Computed values

compound, symmetry, system, theory, remark, result
ordered Mg0.5Cd0.5GeP2, I-4, "light: 520, lifetime: 1, gap: HSE06, bands: semilocal", "HSE06, with r2SCAN's spin-orbit correction", -, calculated absorber band gap in the cell 2.18 eV
RuSr2O5, Pnma, -, DFT-r2SCAN, -, K0 100 GPa
Sn2VO6B, Pc, -, r2SCAN+rVV10, the magnetic order is undecided, largest site-resolved magnetic moment 1.61 Bohr magnetons; Js 0.19 T; absolute value of the spin polarization at EF 89 %; energy advantage of parallel spin alignment over the best alternative arrangement 0.0 meV per magnetic atom
InTiPd2 (211), Fm-3m, -, DFT-r2SCAN, -, E_vac − EF 4.15 eV